Simulation summary

the aqueous oxidation of the Si-Si bond of SiH(OH)-Si on an edge of a ten-atom cage cut from silicon and capped with H, as on a (100) face (a cluster model of silicon) by HO2⁻, 3 further explicit waters, etchant at 1 mol/L, multistep oxidation; ωB97M-V/C-PCM//B3LYP-D4 (remark: this method missed its lab check); free energy of the pre-reaction complex with respect to the isolated reactants at 25 °C: -16.3 kJ/mol; Gibbs free energy of the first transition state (Si-O bond formation) relative to the separated reactants at 25 °C: 19.9 kJ/mol; Gibbs energy of the addition intermediate at 25 °C measured from the isolated reactants: -10.6 kJ/mol; Gibbs free energy change from the separate reactants to transition state 2 (Si–O bond formation, Si–Si and O–O bond rupture, H transfer) at 25 °C: -2.8 kJ/mol; relative Gibbs energy of the post-reaction complex (25 °C, separated reactants as zero): -518.0 kJ/mol
aqueous Ge-Si scission with HF₂⁻ as the etching species (GeH(GeH₃)₂-SiH₃ cluster for SiGe), adduct-free direct pathway, 1 M etchant, 3 added explicit waters; PBE0-D3(BJ)/SMD//B3LYP-D4 (remark: this method missed its lab check); free energy of the pre-reaction complex with respect to the isolated reactants at 25 °C: 31.6 kJ/mol; ΔG(INT) relative to isolated reactants (bond cleaved, new group on central atom, T = 25 °C): 182.2 kJ/mol; Gibbs free energy of TS2 (Ge–O bond formation and 2 H transfers) relative to the separated reactants at 25 °C: 182.9 kJ/mol; relative Gibbs energy of the post-reaction complex (25 °C, separated reactants as zero): 54.9 kJ/mol
Si-H cleavage by HF₂⁻(aq) in SiH(SiH₃)₂-H (cluster model for Si), associative attack at 1 molar etchant, with 6 more water molecules included explicitly; ωB97M-V/C-PCM//B3LYP-D4 (remark: this method missed its lab check); free energy of the pre-reaction complex with respect to the isolated reactants at 25 °C: 37.4 kJ/mol; Gibbs free energy of the first transition state (Si-F bond formation) relative to the separated reactants at 25 °C: 82.9 kJ/mol; Gibbs energy of the addition intermediate at 25 °C measured from the isolated reactants: 70.8 kJ/mol; free energy of the second transition state (Si–H bond breaking and hydrogen transfer) with respect to the isolated reactants at 25 °C: 87.0 kJ/mol; relative Gibbs energy of the post-reaction complex (25 °C, separated reactants as zero): -39.0 kJ/mol
the aqueous cleavage of the Ge-Si bond of GeH2(SiH3)-SiH3 (a cluster model of SiGe) by OH⁻ with N(CH3)4⁺, 3 further explicit waters, etchant at 1 mol/L, its parts already together, direct path with no adduct; LC-ωPBE-D3(BJ)/SMD//B3LYP-D4 (remark: this method missed its lab check); free energy of the pre-reaction complex with respect to the isolated reactants at 25 °C: 23.4 kJ/mol; ΔG(INT) relative to isolated reactants (bond cleaved, new group on central atom, T = 25 °C): 114.9 kJ/mol; free energy of the hydrogen-transfer transition state TS2 with respect to the isolated reactants at 25 °C: 123.2 kJ/mol; relative Gibbs energy of the post-reaction complex (25 °C, separated reactants as zero): 22.3 kJ/mol
breaking of the silicon-silicon bond in Si(SiH₃)(OH)₂-SiH₃ (a molecular model of silicon) by NH₃ under aqueous conditions, associative attack at 1 molar etchant, with 3 more water molecules included explicitly; PBE0-D3(BJ)/SMD//B3LYP-D4 (remark: this method missed its lab check); free energy of the pre-reaction complex with respect to the isolated reactants at 25 °C: 5.7 kJ/mol; Gibbs free energy of the first transition state (Si-N bond formation) relative to the separated reactants at 25 °C: 51.2 kJ/mol; ΔG for forming the first intermediate, an adduct, from the separate reactants at 25 °C: 47.0 kJ/mol; free energy of the Si–Si cleavage transition state TS2 at 25 °C relative to the reactants at infinite separation: 88.8 kJ/mol; Gibbs free energy of the second intermediate (bond cleaved, new group on the central atom) relative to the separated reactants at 25 °C: 82.2 kJ/mol; relative Gibbs energy of the third transition state (hydrogen transfer, 25 °C, separated reactants = 0): 81.6 kJ/mol
Ge–Ge bond scission by OH⁻ in water for the germanium model cluster GeH(GeH₃)F–GeH₃, associative attack at 1 molar etchant, with 3 more water molecules included explicitly; LC-ωPBE-D3(BJ)/SMD//B3LYP-D4 (remark: this method missed its lab check); free energy of the pre-reaction complex with respect to the isolated reactants at 25 °C: 25.5 kJ/mol; ΔG for forming the first intermediate, an adduct, from the separate reactants at 25 °C: 0.8 kJ/mol; Gibbs free energy of the second intermediate (bond cleaved, new group on the central atom) relative to the separated reactants at 25 °C: 75.2 kJ/mol; relative Gibbs energy of the third transition state (hydrogen transfer, 25 °C, separated reactants = 0): 92.3 kJ/mol; relative Gibbs energy of the post-reaction complex (25 °C, separated reactants as zero): -6.4 kJ/mol
Si-F acid hydrolysis of Si(SiH₃)₃-F with H₃O⁺ (halogen-etched Si cluster model, aqueous), adduct-free direct pathway, 1 M etchant, 3 added explicit waters; PBE0-D3(BJ)/SMD//B3LYP-D4 (remark: this method missed its lab check; probably too high, as the hydronium must stay beside the bond); free energy of the pre-reaction complex with respect to the isolated reactants at 25 °C: 32.3 kJ/mol; relative Gibbs energy of the post-reaction complex (25 °C, separated reactants as zero): 53.7 kJ/mol
Si-Si bond cleavage in Si(OH)₃-SiH₃ (a cluster model of silicon) by F⁻ in aqueous solution, 1 further explicit water, etchant at 1 mol/L, associative path; ωB97M-V/C-PCM//B3LYP-D4 (remark: this method missed its lab check; with so few waters the separated reactants lie too high, so the etchant seems too reactive); free energy of the pre-reaction complex with respect to the isolated reactants at 25 °C: -18.4 kJ/mol; Gibbs free energy of the first transition state (Si-F bond formation) relative to the separated reactants at 25 °C: 1.3 kJ/mol; Gibbs energy of the addition intermediate at 25 °C measured from the isolated reactants: -13.9 kJ/mol; Gibbs free energy of TS2 (Si–Si cleavage and H transfer) relative to the separated reactants at 25 °C: -10.3 kJ/mol; relative Gibbs energy of the post-reaction complex (25 °C, separated reactants as zero): -115.8 kJ/mol
aqueous cleavage of the Si-C bond of Si(OH)3-CH2OH (a cluster model of a low-k film, as made or after a plasma) by water, +3 explicit H2O, pure H2O, associative; ωB97M-V/SMD//B3LYP-D4 (remark: this method missed its lab check); free energy of the pre-reaction complex with respect to the isolated reactants at 25 °C: 12.3 kJ/mol; Gibbs energy of the addition intermediate at 25 °C measured from the isolated reactants: 86.5 kJ/mol; ΔG of TS2 vs. separated reactants (Si–C cleavage + H transfer, 25 °C): 169.2 kJ/mol; relative Gibbs energy of the post-reaction complex (25 °C, separated reactants as zero): -102.3 kJ/mol
aqueous-phase Si–C bond cleavage by H2O in a Si(OH)F₂-CH₃ cluster model of low-k organosilicate glass, +3 explicit H2O, pure H2O, associative; PBE0-D3(BJ)/SMD//B3LYP-D4 (remark: this method missed its lab check); free energy of the pre-reaction complex with respect to the isolated reactants at 25 °C: 12.3 kJ/mol; Gibbs free energy of the first transition state (Si-O bond formation) relative to the separated reactants at 25 °C: 47.8 kJ/mol; Gibbs energy of the addition intermediate at 25 °C measured from the isolated reactants: 42.7 kJ/mol; relative Gibbs energy of TS2 at 25 °C (Si-C cleavage and 2 H transfers, separated reactants = 0): 159.9 kJ/mol; relative Gibbs energy of the post-reaction complex (25 °C, separated reactants as zero): -70.0 kJ/mol
Si–Si bond oxidation by H₂O₂ in water (SiH₂(OH)-Si(SiH₃)₂GeH₃ cluster model of SiGe), 3 additional explicit water molecules, 1 M etchant, stepwise oxidation; ωB97M-V/C-PCM//B3LYP-D4 (remark: this method missed its lab check); free energy of the pre-reaction complex with respect to the isolated reactants at 25 °C: 28.2 kJ/mol; ΔG for forming the first intermediate, an adduct, from the separate reactants at 25 °C: 86.1 kJ/mol; Gibbs energy ΔG of the 2nd intermediate (addition complex) relative to the infinitely separated reactants at 25 °C: 43.4 kJ/mol; Gibbs energy of the third transition state relative to the separated reactants (Si-O forms, Si-Si breaks, O-O breaks and H transfer, 25 °C): 85.9 kJ/mol; relative Gibbs energy of the post-reaction complex (25 °C, separated reactants as zero): -479.6 kJ/mol
the aqueous cleavage of the Si-O bond of Si(OH)2-O in the ring Si(OH)2O(SiH2O) (a cluster model of strained SiO2) by water (helped by H3PO4), 3 further explicit waters, etchant at 1 mol/L, associative path; LC-ωPBE-D3(BJ)/SMD//B3LYP-D4 (remark: this method missed its lab check); free energy of the pre-reaction complex with respect to the isolated reactants at 25 °C: 19.6 kJ/mol; Gibbs free energy of the first transition state (Si-O bond formation) relative to the separated reactants at 25 °C: 37.2 kJ/mol; Gibbs energy of the addition intermediate at 25 °C measured from the isolated reactants: 19.0 kJ/mol; relative Gibbs energy of the post-reaction complex (25 °C, separated reactants as zero): -83.5 kJ/mol